First-principles data

- As1 Fe3 [P63/mmc], (21-30) surface: r2SCAN meta-GGA surface energy γ 1.24 J m-2